First-principles data

Calculations on a C atom (bonded to 2 O and C) of intact adsorbed acetic acid on bare anatase TiO2(101) (coverage 0.86 per nm²) with r²SCAN ΔSCF on r²SCAN+rVV10 geometries (remark: not checked against measurements) yield a C 1s BE shift due to initial-state effects (ref. C bound to 2 O and C in AcOH vapour) of 1.46 eV.
Calculations on a C atom (bonded to 2 O, and to N of the surface) of intact adsorbed CO2 on bare GaN(10-10) (coverage 1.01 per nm²) with r²SCAN ΔSCF on r²SCAN+rVV10 geometries (remark: not checked against measurements) yield a C 1s initial-state shift vs. C bound to 2 O in CO$_{2}$(g) of -0.39 eV.
Calculations on a C atom (in C4H10O2Sb; bonded to 3 H and C; one of 2 alike) of the adsorbed product of the step Si-H* + Sb(OEt)3 → Si-Sb(OEt)2* + EtOH on Si(100)-(2×1):H with H–Si–Si–H dimers (adsorbate coverage of 0.85 per nm²) with r²SCAN ΔSCF on r²SCAN+rVV10 geometries (remark: not checked against measurements; the product may have lower forms) yield an initial-state part of the C 1s shift (relative to C bonded to 3 H and C in gaseous Sb(OEt)3) of 0.19 eV.
Calculations on a C atom (bonded to 2 H and 2 C; one of 2 alike) of intact adsorbed BuOH on clean (100)-oriented TiN surface (adsorbate coverage of 0.86 per nm²) with r²SCAN ΔSCF on r²SCAN+rVV10 geometries (remark: not checked against measurements) yield an initial-state part of the C 1s shift (relative to C bonded to 2 H and 2 C in gaseous BuOH, a mean over 2 such atoms, after adding the adsorbate-free surface's work function) of 0.61 eV.
Calculations on a C atom (bonded to 1 H at 1.10 Å and 3 Si at 1.85 to 1.86 Å; bonded to the added H; 0.7 Å into the 4H-SiC from the interface) at a Si vacancy with added 2 H (charge -1; spin moment 1 μB; 2.1 Å into the 4H-SiC from the interface) in a stack of SiO$_{2}$ on a 4H-SiC(11-20) substrate with PBEsol ΔSCF on HSE06 geometries (remark: atoms' shifts narrowly missed their lab check; one small model of the interface) yield a C 1s binding-energy shift excluding final-state screening, vs. the same atom with no defect of -0.84 eV and a C 1s chemical shift due to final-state effects, relative to the same atom in the defect-free system of 0.22 eV.
With r²SCAN ΔSCF on r²SCAN+rVV10 geometries, we obtain for a C atom (bonded to H and 2 C) of intact adsorbed acetylacetone (enol) on bare zinc-blende ZnS(110) (adsorbate coverage of 0.82 per nm²) (remark: not checked against measurements) an initial-state part of the C 1s shift (relative to C bonded to H and 2 C in gaseous Hacac) of 1.74 eV.
Calculations on an yttrium–carbon defect pair (YZr–CO) in monoclinic ZrO$_{2}$ in #14 (charge +3, on the O site with 3 Zr at 2.05 to 2.16 Å, atom: C with 2 O at 1.30 to 1.33 Å and 2 Zr at 2.45 to 2.62 Å, part of the defect) with r²SCAN ΔSCF (remark: such values missed their lab check) yield an initial-state term of ΔE$_{B}$(C 1s) (reference: interstitial C, defect charge +4) of -2.78 eV.
Calculations on a C atom (bonded to 3 H and C; one of 2 alike) of intact adsorbed iPrOH on clean Mo(110) surface (adsorbate coverage of 0.89 per nm²) with r²SCAN ΔSCF on r²SCAN+rVV10 geometries (remark: not checked against measurements) yield an initial-state part of the C 1s shift (relative to C bonded to 3 H and C in gaseous iPrOH, a mean over 2 such atoms, after adding the adsorbate-free surface's work function) of 1.50 eV.
With r²SCAN ΔSCF on r²SCAN+rVV10 geometries, we obtain for a C atom (in C5H7O2; bonded to O and 2 C; one of 2 alike) of reacted acetylacetone (enol) (split into C5H7O2 (on Zn) and H (on O)) on (0001) face of wurtzite-structure ZnO after hydroxylation, carrying 5.6 OH bridges per nm² (adsorbate coverage of 0.92 per nm²) (remark: not checked against measurements; the slab has an unscreened polarization field; other products may be lower) an initial-state part of the C 1s shift (relative to C bonded to O and 2 C in gaseous Hacac, C-O 1.25 Å, C-C 1.43 to 1.50 Å) of -0.82 eV.
With r²SCAN ΔSCF on r²SCAN+rVV10 geometries, we obtain for a C atom (in C7H12NOZr; bonded to H, 2 C and Zr; one of 5 alike) of the adsorbed product of the step O-Zr(C5H5)(NMe2)2* + H2O → O-Zr(C5H5)(NMe2)(OH)* + HNMe2 (earlier: ZrCp(NMe2)3 binds at O-H and loses NMe2 as HNMe2) on (0001) face of hexagonal-phase La$_{2}$O$_{3}$ after hydroxylation, with OH at an areal density of 10.0 nm⁻² (adsorbate coverage of 0.83 per nm²) (remark: not checked against measurements; one of several forms of this termination; the surface is metastable, as it has a lower form; the product may have lower forms) an initial-state part of the C 1s shift (relative to C bonded to H, 2 C and Zr in gaseous ZrCp(NMe2)3) of -0.92 eV.
With r²SCAN ΔSCF on r²SCAN+rVV10 geometries, we obtain for a C atom (in C2H6Al; bonded to 3 H and Al; C-Al 2.02 Å) of the adsorbed product of the step O-SiMe3* + Al2Me6 → O-Al2Me5* + SiMe4 (earlier: SiMe3(NMe2) binds at O-H and loses NMe2 as HNMe2) on (0001)-oriented α-Al$_{2}$O$_{3}$ with its surface hydroxylated to 15.3 bridging OH per nm² (adsorbate coverage of 0.73 per nm²) (remark: not checked against measurements; the product may have lower forms) an initial-state part of the C 1s shift (relative to C bonded to 3 H and Al in gaseous Al2Me6) of -0.08 eV.
With r²SCAN ΔSCF on r²SCAN+rVV10 geometries, we obtain for a C atom (bonded to 3 H and N; C-N 1.44 Å) of intact adsorbed Al(NMe2)3 on bare CoSi2(111), ending in a Si-Co-Si trilayer (coverage 0.91 per nm²) (remark: not checked against measurements) an initial-state part of the C 1s shift (relative to C bonded to 3 H and N in gaseous Al(NMe2)3, after adding the adsorbate-free surface's work function) of 1.03 eV.
Calculations on a C atom (bonded to H, 2 C and Zr; one of 5 alike) of intact adsorbed ZrCp(NMe2)3 on Ge(100)-p(2×2) (clean, buckled dimers) (adsorbate coverage of 0.78 per nm²) with r²SCAN ΔSCF on r²SCAN+rVV10 geometries (remark: not checked against measurements) yield an initial-state part of the C 1s shift (relative to C bonded to H, 2 C and Zr in gaseous ZrCp(NMe2)3) of 2.34 eV.
Calculations on a C atom (in C12H10Co2O6; bonded to O and Co; one of 4 alike) of reacted dicobalt hexacarbonyl tert-butylacetylene (rearranged) on bare monoclinic HfO2(-111) (coverage 0.76 per nm²) with r²SCAN ΔSCF on r²SCAN+rVV10 geometries (remark: not checked against measurements; other products may be lower) yield an initial-state part of the C 1s shift (relative to C bonded to O and Co in gaseous CCTBA, a mean over 6 such atoms) of 0.99 eV.